First-principles data

Formula & Space group & Functional & Result \\
\hline
Cu$_{6}$O$_{8}$Ta & F222 & r²SCAN+U & average Bader charge of Cu 1.04 e; average Bader charge of Ta 3.05 e; average Bader charge of O -1.16 e \\
Zr5Ge4 & Pnma & r2SCAN & closest Ge–Ge contact distance 2.62 Å; nearest-neighbour bond length d(Zr–Ge) 2.67 Å \\
Ga$_{2}$La$_{2}$Pd & C2/m & r2SCAN & average volume per atom 25.1 Å^3/atom \\
Au$_{2}$Co$_{3}$Ga$_{8}$ & Cmmm & r2SCAN & Co 3d orbital occupancy per atom 8.0; band center ε_3d − E$_{F}$ of occupied Co states -1.77 eV; Au 5d orbital occupancy per atom 9.5; band center ε_5d − E$_{F}$ of occupied Au states -5.65 eV; Ga 4s orbital occupancy per atom 1.1; band center ε_4s − E$_{F}$ of occupied Ga states -7.04 eV \\
IrLiPa & P4/nmm & r2SCAN & CIELAB lightness L* 72; colour parameter a* -3; yellowness (b*) -1; C*$_{ab}$ 3 \\
CeZn$_{3}$ & Cmcm & r2SCAN & net spin moment 0.00 μB per atom \\
CeKNbO$_{5}$ & C2/c & r²SCAN+SOC & valence-band spin splitting 0.00 meV; valence-band spin-splitting constant 0.00 eV Å; conduction-band spin splitting 0.00 meV; conduction-band spin-splitting constant α 0.00 eV Å \\
In$_{19}$Mg & P4/mmm & r2SCAN & interband imaginary permittivity ε″ at 0.5 eV 157; interband imaginary permittivity ε″ at 0.75 eV 64; interband imaginary permittivity ε″ at 1 eV 43; interband imaginary permittivity ε″ at 1.25 eV 39; interband imaginary permittivity ε″ at 1.5 eV 40; interband imaginary permittivity ε″ at 2 eV 14 \\
Pd$_{3}$Ti$_{4}$Zn$_{2}$ & P-3m1 & r2SCAN & interband imaginary permittivity ε″ at 0.5 eV 73; interband imaginary permittivity ε″ at 0.75 eV 62; interband imaginary permittivity ε″ at 1 eV 45; interband imaginary permittivity ε″ at 1.25 eV 30; interband imaginary permittivity ε″ at 1.5 eV 27; interband imaginary permittivity ε″ at 2 eV 18 \\
CS$_{2}$Y$_{6}$ & C2/m & r²SCAN+rVV10 & average volume per atom 24.9 Å^3/atom \\
Ag$_{2}$F$_{11}$Sr & I4/mcm & r2SCAN & electron effective mass 1.80 m_e \\
InSb$_{2}$Te & P4/mmm & r²SCAN+rVV10 & electronic density of states at the Fermi level N(E$_{F}$) 0.48 per eV per atom \\